Simulation summary

According to PET-OMat-S (machine-learned potential), Y3Zn (P4/mmm, #123) has a lowest optical-branch frequency at the BZ center (negative for an imaginary mode) of 91.70 cm^-1.

According to DFT (PBEsol), calcium pyrovanadate (Ca2V2O7) (P-1, #2) (+2% biaxial strain in the (001) plane, other dimensions held) has a lowest optical-branch frequency at the BZ center (negative for an imaginary mode) of 63.55 cm^-1, a relative permittivity εr (electronic contribution, averaged over directions) of 3.995 and a long-wavelength refractive index n∞ averaged over polarisation directions of 1.999.

At the DFT (PBEsol) level, HfRhNiSn (F-43m) shows a lowest optical-branch frequency at the BZ center (negative for an imaginary mode) of 76.54 cm^-1.

According to PET-OMat-S (machine-learned potential), La4O (Pm-3m, #221) (-1.6% biaxial strain in the (110) plane) has a lowest optical-branch frequency at the BZ center (negative for an imaginary mode) of 70.96 cm^-1.

At the PET-OMAD-S (machine-learned potential) level, AuLiCu2 (P4/mmm, #123) shows a lowest optical-branch frequency at the BZ center (negative for an imaginary mode) of 127.4 cm^-1.

At the PET-OMat-S (machine-learned potential) level, magnesium metasilicate (MgSiO3) (Ibam, #72) (+3.38% shear strain between [001] and [010]) shows a lowest optical-branch frequency at the BZ center (negative for an imaginary mode) of 23.08 cm^-1.

At the DFT (PBEsol) level, Sc2InN (R-3m) shows a lowest optical-branch frequency at the BZ center (negative for an imaginary mode) of 96.90 cm^-1, a basal-plane ρe-ph at 300 K of 13.45 μΩ·cm, a phonon-limited electrical resistivity ρc at 300 K of 44.89 μΩ·cm, an e-ph coupling constant of 0.287 and an electron mean free path (EMFP) at 300 K of 7.650 nm.

At the r2SCAN meta-GGA level, Ge5SnS4Se2 (P-3m1) shows a lowest optical-branch frequency at the BZ center (negative for an imaginary mode) of -129.5 cm^-1.

According to SOGGA, C15 YbCo2 (+3% biaxial strain in the (001) plane) has a lowest optical-branch frequency at the BZ center (negative for an imaginary mode) of 111.8 cm^-1.

According to DFT (PBEsol), ordered PbSe0.8Te0.2 (R-3m, #166) (+1% biaxial strain in the (0001) plane) has a lowest optical-branch frequency at the BZ center (negative for an imaginary mode) of 30.99 cm^-1.

At the r2SCAN meta-GGA level, HfTi2Pt4As4 (I-42m, #121) shows a lowest optical-branch frequency at the BZ center (negative for an imaginary mode) of 86.85 cm^-1, an average lattice thermal conductivity at 300 K of 8.445 W/(m K), a κ_lat ⊥ c at 300 K of 8.632 W/(m K), a κL,c(300 K) of 8.070 W/(m K) and an isotropic average of the lattice thermal conductivity tensor at 300 K in the absence of isotopic disorder of 8.496 W/(m K).

At the r2SCAN meta-GGA level, MgZrIrIn (F-43m, #216) (+3% biaxial strain in the (001) plane, other dimensions held) shows a lowest optical-branch frequency at the BZ center (negative for an imaginary mode) of 105.6 cm^-1.

At the DFT (PBEsol) level, Ba2SrS3 (Immm, #71) shows a lowest optical-branch frequency at the BZ center (negative for an imaginary mode) of 78.33 cm^-1.

According to HSE06 hybrid DFT, Ga2O3 (Pbcn) (-1% uniaxial strain along [001]) has a lowest optical-branch frequency at the BZ center (negative for an imaginary mode) of 137.9 cm^-1.

According to DFT (PBEsol), stannite copper cadmium germanium selenide has a lowest optical-branch frequency at the BZ center (negative for an imaginary mode) of 44.16 cm^-1, an average lattice thermal conductivity at 300 K of 4.300 W/(m K), a κ_lat ⊥ c at 300 K of 4.416 W/(m K), a κL,c(300 K) of 4.068 W/(m K) and an isotropic average of the lattice thermal conductivity tensor at 300 K in the absence of isotopic disorder of 4.356 W/(m K).

At the r2SCAN+D3(BJ) level, ZrSn2S2Se4 (P3m1, #156) (+1.2% uniaxial strain along [0001]) shows a lowest optical-branch frequency at the BZ center (negative for an imaginary mode) of 18.55 cm^-1.

At the PET-MAD-S 1.6+D3(BJ) (machine-learned potential) level, FrLuTe2 (P63/mmc, #194) shows a lowest optical-branch frequency at the BZ center (negative for an imaginary mode) of 23.05 cm^-1.

At the r2SCAN meta-GGA level, ordered Sc0.25In0.25Al0.5N (C2/m, #12) (at 4 GPa) shows a lowest optical-branch frequency at the BZ center (negative for an imaginary mode) of 173.2 cm^-1, an average lattice thermal conductivity at 300 K of 15.14 W/(m K) and an isotropic average of the lattice thermal conductivity tensor at 300 K in the absence of isotopic disorder of 15.15 W/(m K).

According to DFT (PBEsol), Ag3BiSe4 (P-43m, #215) has a lowest optical-branch frequency at the BZ center (negative for an imaginary mode) of 25.04 cm^-1.

According to BLYP, Pb4Bi2O (I4/mmm, #139) has a lowest optical-branch frequency at the BZ center (negative for an imaginary mode) of -120.4 cm^-1.

At the DFT (PBEsol) level, HfMn3P2 (I4mm, #107) shows a lowest optical-branch frequency at the BZ center (negative for an imaginary mode) of 129.1 cm^-1.

At the PET-MAD-S 1.6 (machine-learned potential) level, zinc diarsenide (ZnAs2) (Pna21, #33) (on the lattice of ZnP2) shows a lowest optical-branch frequency at the BZ center (negative for an imaginary mode) of 35.94 cm^-1.

According to r2SCAN meta-GGA, ZrNiCu (I4mm, #107) has a lowest optical-branch frequency at the BZ center (negative for an imaginary mode) of 156.2 cm^-1.

According to rVV10, HfZrPtSe6 (P3m1, #156) (+1% biaxial strain in the (0001) plane) has a lowest optical-branch frequency at the BZ center (negative for an imaginary mode) of 20.55 cm^-1.

According to DFT (PBEsol), HfNbTi2C4 (P2/m, #10) has a lowest optical-branch frequency at the BZ center (negative for an imaginary mode) of 168.2 cm^-1, an e-ph coupling constant of 0.405 and an electron mean free path (EMFP) at 300 K of 8.427 nm.

According to DFT (PBEsol), Ti2Nb4C3 (P-3m1, #164) has a lowest optical-branch frequency at the BZ center (negative for an imaginary mode) of -63.21 cm^-1.

According to PET-OMat-S (machine-learned potential), ordered Cd0.8Zn0.2Se0.2Te0.8 (R3m, #160) has a lowest optical-branch frequency at the BZ center (negative for an imaginary mode) of 21.39 cm^-1.

According to SevenNet-0 (machine-learned potential), strontium plumbate (SrPbO3) (R-3, #148) has a lowest optical-branch frequency at the BZ center (negative for an imaginary mode) of 90.95 cm^-1.

When unstrained SrO (Fm-3m) is measured, the electronic permittivity is 3.31 (square of refractive index, labelled sodium D line) and the refractive index is 1.87 (at 589.3 nm, 293 K). At the DFT (PBEsol) level, rock-salt SrO (Fm-3m) (-1.6% biaxial strain in the (001) plane) shows a lowest optical-branch frequency at the BZ center (negative for an imaginary mode) of 174.2 cm^-1, a relative permittivity εr (electronic contribution, averaged over directions) of 3.898, a long-wavelength refractive index n∞ averaged over polarisation directions of 1.974 and a Δn (ne − no) of -0.005.

According to MACE-MPA-0 (machine-learned potential), Li3GaP2O8 (C2/m, #12) has a lowest optical-branch frequency at the BZ center (negative for an imaginary mode) of 142.5 cm^-1.

At the DFT (PBEsol) level, NbW2 (C2/m, #12) shows a lowest optical-branch frequency at the BZ center (negative for an imaginary mode) of 151.3 cm^-1.

At the DFT-LDA level, SeTe2 (P1, #1) (+1% biaxial strain in the (001) plane) shows a lowest optical-branch frequency at the BZ center (negative for an imaginary mode) of 51.95 cm^-1.